Q: What does ωB97M-V/SMD//B3LYP-D4 with no outer waters give for the aqueous [MoO4]²⁻ ion (tetrahedral shape, 2S + 1 = 1)?
A: The intrinsic atomic orbital partial charge on molybdenum is 1.81 e and the average net charge per oxo ligand from IAO population analysis is -0.95 e.

Task: estimate the ωB97M-V/SMD//B3LYP-D4 with no outer waters result for aqueous [MoCl2(OH)(H2O)3] (octahedral, quartet).
Answer: intrinsic atomic orbital partial charge on molybdenum 1.30 e, average net charge per Cl ligand from IAO population analysis -0.63 e, mean net charge per inner-sphere water molecule in the intrinsic atomic orbital basis 0.18 e, IAO fragment charge of the hydroxido ligand -0.58 e, highest IAO charge on any H atom 0.442 e and Nα − Nβ on Mo 2.80

Task: estimate the ωB97M-V/SMD//B3LYP-D4 with no outer waters result for the uncharged aqueous species [MoO2(C2O4)(H2O)2] (distorted octahedral, singlet, ligand bound by 2 carboxyl O; ligand, in any protonation state: oxalate).
Answer: intrinsic atomic orbital partial charge on molybdenum 1.89 e, intrinsic atomic orbital charge on the oxalate ligand -1.25 e, mean net charge per inner-sphere water molecule in the intrinsic atomic orbital basis 0.20 e, average net charge per oxo ligand from IAO population analysis -0.52 e and highest IAO charge on any H atom 0.463 e

Q: What does ωB97M-V/SMD//B3LYP-D4 with no outer waters give for [MoO2F3(OH)]³⁻(aq) (distorted Oh, 2S+1 = 2)?
A: The intrinsic atomic orbital partial charge on molybdenum is 1.78 e, the average net charge per F ligand from IAO population analysis is -0.76 e, the average net charge per oxo ligand from IAO population analysis is -0.93 e, the IAO fragment charge of the hydroxido ligand is -0.63 e, the highest IAO charge on any H atom is 0.364 e and the Nα − Nβ on Mo is 0.84.